DFT results

## LaIrIn2(010) surface (No. 63)
learned potential, on a structure that it relaxed and DFT didn't results
MLIP adsorption energy of CO at the MLIP-relaxed geometry, without DFT relaxation: -1.53 eV

## CeHf3O8 (No. 1), substitutional La on the Ce site
r2SCAN, against HSE06's band edges results
acceptor level above the VBM: 0.80 eV
deepest defect energy level (above the VBM or below the CBM, whichever is closer): 0.80 eV

## double perovskite Ba2ZnMoO6
HSE results
calculated minimum direct band gap: 3.68 eV
calculated band-gap energy (incl. SOC): 3.62 eV

## Pb2P3O10 (No. 8)
r²SCAN results
E_form: -2.04 eV/atom

## Ba24Bi15PaO64 (No. 160)
r²SCAN results
average volume per atom: 18.6 Å³ per atom

## Cu2InAlTe2Se2 (C2)
HSE results
HSE06 hole complexity factor: 0.9
smallest principal hole effective mass (HSE06): 0.29 m_0
m_h* in the heaviest direction (HSE06): 0.68 m_0
smallest HSE06-calculated vertical energy distance from the hole band to the next band near the VB edge: 0.08 eV
assured N_v*K* for holes (HSE06): 0.9
assured hole density-of-states effective mass (HSE06): 0.40 m_0

## Cu3VSe4 (P-43m)
r²SCAN results
average volume per atom: 21.8 Å³ per atom

## NiC2O4 (P21/c)
r2SCAN+U results
ρ: 3.54 g cm⁻³
signed distance to the hull of all other phases (positive above): 88 meV per atom